DFT (PBEsol) run on GaRuY (P-62m) finished: DOS near EF (about ±0.2 eV) = 0.763 states/eV per atom, Voigt–Reuss–Hill shear modulus = 45.23 GPa, Young's modulus (Voigt–Reuss–Hill average) = 121.2 GPa, elastic tensor component C11 = 181.3 GPa, elastic tensor component C12 = 105.1 GPa, elastic tensor component C13 = 104.6 GPa
r2SCAN meta-GGA run on Nb4Ru (I4/m) finished: DOS near EF (about ±0.2 eV) = 0.637 states/eV per atom